DFT results

According to r2SCAN on HSE06 geometries, a Fe substitutional on Ga complexed with a Li substitutional on Ga in GaN (gallium(III) nitride) (charge -1, spin 3, about Cs symmetry, nucleus: Ga with 4 N at 1.93 to 1.95 Å, 3.19 Å from the atom with the most spin, mean of 2 alike) (remark: a state with opposed spins is lower; not HSE06's ground state; the isotropic part lacks core polarization; in a test radical the isotropic part was over 25% off the all-electron value) has an A_iso(⁶⁹Ga) of -10.0 MHz and an anisotropic part (A∥ − a_iso)/2 of the ⁶⁹Ga hyperfine interaction of 0.69 MHz.